We ran HSE06@PBE on ordered BeSe$_{0.25}$Te$_{0.75}$ (#115) and found that its calculated E$_{gap}$ is 2.54 eV.
When HfTi$_2$NiSi$_4$ (#6) (at 20 GPa) is calculated with DFT-PBE, the DOS at the Fermi level is 0.438 states/eV per atom.